{"compound": "chalcopyrite CuAlSe2", "space_group": "I-42d", "system": "(110) surface, 5.9 Å film", "method": "PBE+D3(BJ)", "ionization energy [eV]": 5.51}
{"compound": "SnGeSi", "space_group": "C2/m", "system": "(001) surface, 10.7 Å film, hydrogen-capped", "method": "DFT (PBEsol)", "ionization energy [eV]": 4.22}
{"compound": "(100) LaAlO3 surface", "space_group": "I4/mcm, no. 140", "system": "film thickness 10.8 Å", "method": "DFT (PBE)", "ionization energy [eV]": 6.13}
{"compound": "(0001) β-Si3N4 surface", "system": "film thickness 7.3 Å", "method": "HSE06@PBE", "ionization energy [eV]": 6.68}
{"compound": "Pb3SnO4", "space_group": "Pm, no. 6", "system": "2D sheet, 2-layer slab", "method": "DFT-LDA", "remark": "doubtful", "ionization energy [eV]": 5.21}
{"compound": "zircon-type YAsO4", "space_group": "I41/amd", "system": "(110) surface, 10.0 Å film", "method": "MS2", "ionization energy [eV]": 7.77}
{"compound": "(100) polar orthorhombic ZrO2 surface", "system": "film thickness 7.9 Å", "method": "DFT (PBEsol)", "ionization energy [eV]": 7.34}
{"compound": "(100) GaAl2N3 surface", "space_group": "Cmc2_1, no. 36", "system": "film thickness 9.4 Å", "method": "RPBE", "ionization energy [eV]": 5.70}
{"compound": "(100) Sc3Al2N5 surface", "space_group": "C2/m, no. 12", "system": "film thickness 13.3 Å", "method": "DFT (PBEsol)", "ionization energy [eV]": 4.90}
{"compound": "(11-20) Cd2HgZn2S5 surface", "space_group": "R3m, no. 160", "system": "film thickness 6.0 Å", "method": "DFT-LDA", "ionization energy [eV]": 6.16}
{"compound": "CdZnCl4", "space_group": "C2/m, no. 12", "system": "2D sheet, 1L nanosheet", "method": "PBE+D3(BJ)", "ionization energy [eV]": 7.84}
{"compound": "(11-20) ilmenite-type MgSnO3 surface", "system": "film thickness 10.6 Å", "method": "DFT (PBEsol)", "ionization energy [eV]": 6.81}
{"compound": "(110) AgTaS3 surface", "space_group": "Cmcm, no. 63", "system": "film thickness 13.0 Å", "method": "WC", "ionization energy [eV]": 5.38}
{"compound": "WSSe", "space_group": "R3m, no. 160", "system": "2D sheet, 2-layer slab", "method": "MS2", "remark": "doubtful", "ionization energy [eV]": 5.83}
{"compound": "KO3Cl", "space_group": "Pnma", "system": "(100) surface, 13.8 Å film", "method": "DFT (PBEsol)", "ionization energy [eV]": 6.53}
{"compound": "SnO", "space_group": "Pmn21", "system": "sheet, 3 layers", "method": "HSE06@PBE", "ionization energy [eV]": 5.58, "experimental value": "SnO (P4/nmm): ionisation energy 4.65 eV (film, p-type, measured in air, photoelectron spectroscopy in air)"}
{"compound": "(11-20) rhombohedral Al4C3 surface", "system": "film thickness 8.3 Å", "method": "r2SCAN+D3(BJ)", "ionization energy [eV]": 4.90}
{"compound": "In2SeS", "space_group": "R3m, no. 160", "system": "2D sheet, 2-layer slab", "method": "PBE+D3(BJ)", "remark": "doubtful", "ionization energy [eV]": 5.68}
{"compound": "Bi2Te3", "space_group": "R-3m, no. 166", "system": "2D sheet, 3-layer slab", "method": "DFT-LDA", "ionization energy [eV]": 5.17, "experimental value": "Bi2Te3 (R-3m): ionisation energy 5.3 eV (photoemission threshold)"}
{"compound": "(010) MgZn3O4 surface", "space_group": "Amm2, no. 38", "system": "film thickness 11.9 Å", "method": "HSE06@PBE", "remark": "doubtful: the k-points may have missed a band edge, or a crossing of bands", "ionization energy [eV]": 6.33}
{"compound": "(001) scheelite-type HfGeO4 surface", "system": "film thickness 10.5 Å", "method": "DFT (PBEsol)", "ionization energy [eV]": 7.57}
{"compound": "SnGeBi4Te8", "space_group": "C2/m", "system": "sheet, 1 layer", "method": "rev-vdW-DF2", "ionization energy [eV]": 5.16}
{"compound": "(11-20) K2ClBr surface", "space_group": "R-3m, no. 166", "system": "film thickness 4.5 Å", "method": "DFT (PBEsol)", "ionization energy [eV]": 5.88}
{"compound": "InGaAsP", "space_group": "Pmc21", "system": "(010) surface, 21.5 Å film", "method": "AM05", "ionization energy [eV]": 4.72}
{"compound": "(100) TiCrO4 surface", "space_group": "Pmn2_1, no. 31", "system": "film thickness 5.8 Å", "method": "DFT (PBEsol)", "ionization energy [eV]": 5.48}
{"compound": "(11-20) wurtzite GaSb surface", "space_group": "P6_3mc, no. 186", "system": "film thickness 8.6 Å", "method": "PBEsol+D3", "ionization energy [eV]": 4.72, "experimental value": "GaSb (F-43m): ionisation energy 4.76 eV"}
{"compound": "(001) Si surface", "space_group": "C2/m, no. 12", "system": "slab thickness 4.7 Å, H-passivated", "method": "DFT (PBEsol)", "ionization energy [eV]": 5.14}
{"compound": "(11-20) CdHgBe2S4 surface", "space_group": "P3m1, no. 156", "system": "film thickness 5.6 Å", "method": "PBE0@PBE", "ionization energy [eV]": 7.01}
{"compound": "Bi3SbTe6", "system": "neutral Te vacancy (site 4 of 6) in a sheet, 20-atom cell", "method": "optB88-vdW", "ionization energy [eV]": 4.72}
{"compound": "(11-20) HgZnS2 surface", "space_group": "P3m1, no. 156", "system": "film thickness 6.0 Å", "method": "DFT (PBE)", "ionization energy [eV]": 6.01}
{"compound": "BiSbSe3", "space_group": "R3m", "system": "sheet, 2 layers", "method": "r2SCAN+D3(BJ)", "remark": "doubtful", "ionization energy [eV]": 5.47}
{"compound": "(100) In2TeS surface", "space_group": "Pmn2_1, no. 31", "system": "film thickness 8.4 Å", "method": "RPBE", "ionization energy [eV]": 5.28}